Simulation summary

An In atom (bonded to 4 O at 2.04 to 2.32 Å and 1 Zn at 2.95 Å; 2.0 Å from the defect's centre; 7.0 Å into the amorphous In3GaZn2O8 from the interface) at an O vacancy (charge 0; 5.2 Å into the amorphous In3GaZn2O8 from the interface) in a stack of amorphous Al2O3 on an amorphous In3GaZn2O8 substrate was studied in HSE06 hybrid DFT (remark: one small model of the interface), where its intrinsic-atomic-orbital (IAO) charge of In (ground state) equals 0.69 e.